Calculated properties

Within r²SCAN, In3Pt4SiY2 in P-4m2 is found to have a field gradient Vzz (Si) of -0.89 ×10²¹ V/m².